Calculated properties

crystal	space group	functional	result	expt.
intermetallic Cs₂KAu₃Bi₂	R3m, #160	r²SCAN+rVV10	formation energy -0.43 eV/atom	-
hexagonal YFeO₃	P6₃/mmc, #194	r²SCAN+U	computed band gap 2.05 eV	YFeO3 (Pnma): band gap 2.6 eV (n-type electrode)
intermetallic KInSn₂	P2₁2₁2₁, #19	r2SCAN meta-GGA	density 5.06 g/cm³; energy above competing phases -1 meV/atom; cohesive energy 2.72 eV/atom	-
γ-Fe2SiO4	Fd-3m	DFT (PBE)	density 4.82 g/cm³; energy above competing phases 149 meV/atom; cohesive energy 5.51 eV/atom; states at Fermi level 0.44 per eV per atom	density 4.848 g/cm³ (spinel, from X-ray cell)